Simulation summary

Crystal	Space group	System	lab value	Functional	Remark	Result
tetragonal NiPtCo₂Fe₂	P4/mmm, no. 123	-	-	EAM (force field)	-	G_VRH 66.03 GPa; VRH Young's modulus 177.9 GPa; c11 229.1 GPa; c12 184.2 GPa; c13 172.5 GPa; c33 225.9 GPa
orthorhombic Zr₂TiHfO₈	C222, no. 21	-	-	r²SCAN	-	cell volume per atom 14 A^3/atom
monoclinic Bi₂Sb₂S₃TeSe₂	Cm, no. 8	-	-	DFT-LDA	-	ΔE_f -0.2 eV atom⁻¹
monoclinic Mo₄S₃Se₂Te₃	Cm, no. 8	iodine incorporated on the tellurium sublattice (site 1 of 3), dopant: I, 8.33%	-	PBE+D3(BJ)	-	lattice parameter a 26.47 Å; b 3.311 Å; length of lattice vector c 5.671 Å; mean distance between the dopant and its 3 nearest neighbours 2.787 Å; relative change in volume per atom -0.232 %
rock-salt zirconium(III) nitride	-	-	-	GGA-PBE	-	density of states within about 0.2 eV of the Fermi energy 0.322 states/eV per atom; mean Fermi speed 10.50 10⁵ m/s
TaNbAsP	Imm2	(010) surface, 5.1 Å film	-	GGA-PBEsol	doubtful: the cell's symmetry or starting geometry may have kept it from a lower structure	mean nearest-neighbor separation 2.485 Å; separation of the film's two opposite outermost atomic planes 3.560 Å; separation of the closest pair of atoms 2.431 Å
monoclinic Zr₃HfSe₄S₄	C2, no. 5	-	-	PET-OMAD-S (machine-learned potential)	-	cell volume per atom 24 A^3/atom
monoclinic ordered Sn₀.₃Ge₀.₄Si₀.₃	Cm, no. 8	phosphorus incorporated on the silicon sublattice (site 2 of 3), 1 of 9 replaced	-	GGA-PBEsol	-	calculated E_gap (HOMO-LUMO) 0.000 eV
cubic cadmium(II) selenide	F-43m, no. 216	(110) surface plane, 8.8 Å slab	bulk CdSe (zincblende, F-43m): band gap = 1.7 eV (300 K)	HSE06@PBE	-	calculated energy band gap 2.1 eV
monoclinic Nb₃Ta₅C₂N₂	Pm, no. 6	-	-	PET-OMat-S (machine-learned potential)	-	ΔE_f -0.7 eV atom⁻¹
hexagonal WZrN₂	P-6, no. 174	-	-	PET-MAD-S 1.6 (machine-learned potential)	-	ΔE_f -1.1 eV atom⁻¹
monoclinic PtTiTe₄	C2/m, no. 12	-	-	PBE+D3(BJ)	-	average distance between Pt and its 6 nearest neighbours 2.723 Å; average distance between Ti and its 6 nearest neighbours 2.749 Å